Simulation summary

* Zr2Al3C4 in No. 194: DFT-r2SCAN shear modulus 163 GPa, Young's modulus 384 GPa, Poisson ratio 0.18, density 4.79 g/cm³, hydrostatic bulk modulus 200 GPa, universal anisotropy index 0.04 [expt.: Zr2Al3C4 (P63mc): shear modulus = 152 GPa (ceramic), Young's modulus = 362 GPa (ceramic), density = 4.73 g/cm³ (ceramic), bulk modulus = 195 GPa (ceramic)]
* CrFe2B4 in No. 71: DFT-r2SCAN shear modulus 191 GPa, Young's modulus 456 GPa, Poisson ratio 0.19, density 6.24 g/cm³, hydrostatic bulk modulus 243 GPa, universal anisotropy index 0.16